[PBEsol] Co2NiAg (space group I4/mmm), gold at the cobalt position, 1 in 18: unit-cell edge length a = 3.594 Å, lattice constant c = 7.560 Å, mean dopant–neighbour distance over the 12 closest atoms = 2.668 Å, change in cell volume per atom = 1.712 %
[r²SCAN] Y3Sc2Al2N7 (space group R-3m), zirconium at the yttrium position (site 2 of 2), 1 in 9: unit-cell edge length a = 3.221 Å, lattice constant c = 54.88 Å, mean dopant–neighbour distance over the 6 closest atoms = 2.250 Å, change in cell volume per atom = -1.040 %
[r²SCAN] cation-ordered rock-salt Li3NbO4: unit-cell edge length a = 8.396 Å; vs lab value: a = 8.43 Å (body-centred cubic)
[r²SCAN] Sr3RuFe2O9 (space group P-3m1), iridium at the iron position, 1 in 6: unit-cell edge length a = 5.523 Å, lattice constant c = 6.772 Å, mean dopant–neighbour distance over the 6 closest atoms = 1.950 Å, change in cell volume per atom = 1.508 %
[r²SCAN] Pd9Cu2Zn (space group P4/mmm): unit-cell edge length a = 3.851 Å, lattice constant c = 11.53 Å
[PBEsol] SrThCl6 (space group R-3): unit-cell edge length a = 6.770 Å, lattice constant c = 19.29 Å, volumetric mass density = 3.463 g cm⁻³, mean nearest-neighbor separation = 2.699 Å, shortest interatomic contact = 2.673 Å
[r²SCAN] MgBeZn2O4 (space group I-42m): unit-cell edge length a = 4.389 Å, lattice constant c = 8.616 Å, volumetric mass density = 4.564 g cm⁻³, mean nearest-neighbor separation = 1.786 Å, shortest interatomic contact = 1.675 Å
[r²SCAN] hexagonal WC (space group P-6m2), silicon at the carbon position, 25% Si: unit-cell edge length a = 3.012 Å, lattice constant c = 2.958 Å, mean dopant–neighbour distance over the 6 closest atoms = 2.351 Å, change in cell volume per atom = 12.06 %